[HISS] α-quartz SiO2, osmium substitutional on silicon (Os_Si), net spin 2 μB at charge 0 and 3 μB at charge -1, in a metastable form at charge 0 (remark: this method missed its lab check): transition level above valence band (0/-1) = 5.15 eV, transition level below conduction band (0/-1) = 3.82 eV
[HSE06 + a hydrogenic model with r2SCAN's band mass] bixbyite In2O3 in Ia-3, Pb on In's site, on the 24d site with 6 O neighbours at a mean 2.19 Å (remark: spin-orbit coupling matters here, and is left out; the host's gap may be too narrow; this method missed its lab check): transition level above valence band (+1/0) = 2.58 eV, transition level below conduction band (+1/0) = 0.03 eV